First-principles data

According to rev-vdW-DF2, SiF2CH3 adsorbed on Ru(0001) has a shortest adsorbate-to-substrate Si–Ru bond distance of 2.37 Å, an adsorbate C–H bond length of 1.10 Å, an adsorbate C–Si bond length of 1.86 Å and an adsorbate Si–F bond length of 1.67 Å.
According to rev-vdW-DF2, SiH2F on CsCl-type RuSi(110) terminated by both Ru and Si has a shortest adsorbate-to-substrate Si–Ru bond distance of 2.38 Å, a shortest adsorbate-to-substrate H–Ru bond distance of 1.71 Å, an adsorbate F–Si bond length of 1.62 Å and a longest intra-adsorbate Si-H bond length of 1.76 Å.
At the vdW-DF2 level, SiH4 adsorbed on bare RuAl(110) (coverage 1.00 per nm², reacted: split into SiH2 (on Ru) and 2 × H (on Ru), 2 Si-H bonds opened) shows a shortest Si(adsorbate)-Ru(surface) bond length of 2.46 Å.